Simulation summary

| crystal | system | functional | remark | result |
|---|---|---|---|---|
| regular silicon-silicon bond near the interface of SiO2 with (001) silicon (structural model 2) | 1.9 Å into the Si from interface 1, at a site bonded to 2 O + 2 Si | TASK | one site in one model; one charge is only metastable; the same calculation in HSE06 missed its lab check | thermodynamic charge-state transition energy (+2/+1) from the top of the silicon valence band -0.33 eV; thermodynamic charge-state transition energy (+2/0) from the top of the silicon valence band -1.04 eV; thermodynamic charge-state transition energy (+1/0) from the top of the silicon valence band -1.75 eV |
| V_Si near the Si3N4/Si(001) interface | 3.8 Å into the Si from interface 2, Si coordination 4 | HSE | one site in one model; includes a wider rearrangement of the stack; this method missed its lab check | thermodynamic charge-state transition energy (0/-1) from the top of the silicon valence band 0.68 eV; depth of the (0/-1) transition level below the Si conduction band edge 0.45 eV; Fermi level above the amorphous Si3N4 VBM at which charge states 0 and -1 have equal formation energy 2.08 eV; E_C − E_t (0/-1, a-Si3N4) 2.36 eV |